Computed values

Within optB88-vdW//rev-vdW-DF2, H2O adsorbed on Ir(111) precovered with 9.7 O per nm² (1.03 nm² cell) (remark: the same calculation in rev-vdW-DF2 missed its lab check on clean surfaces; the layer rearranges into a higher form than its reference, and a lower one may exist; the search may have missed a lower arrangement of the layer) is found to have an adsorbate binding energy (negative = attractive) of -0.33 eV and a ΔE_ads relative to the clean surface (positive = weaker adsorption) of 0.20 eV.
SiMe(NMe2)3 adsorbed on bare Cu(111) (coverage 1.14 per nm², intact) was studied in vdW-DF2 (remark: the same calculation in r2SCAN+rVV10 missed its lab check), where its electronic adsorption energy ΔE_ads, exothermic negative equals -0.58 eV.